[r²SCAN+rVV10] ScTiSb (I4/mmm): density ρ = 5.70 g/cm³, formation energy ΔE_cp relative to the most competing phases = 12 meV/atom, cohesive energy E_c = 4.80 eV per atom, DOS at E_F = 0.55 per eV per atom
[r2SCAN] Nb2VRe (P4/mmm), no spin: mean atomic volume = 15.9 Å³ per atom
[r2SCAN] CoNi₃Ge₄ (Pm), (001) facet (remark: on the second side of (001), next to Co, Ge and Ni): DFT-r2SCAN energy of side-by-side H₂ dissociation products = -0.09 eV
[r2SCAN] CsGaOF₂ (Pbcm): density ρ = 4.40 g/cm³, formation energy ΔE_cp relative to the most competing phases = 91 meV/atom, cohesive energy E_c = 4.26 eV per atom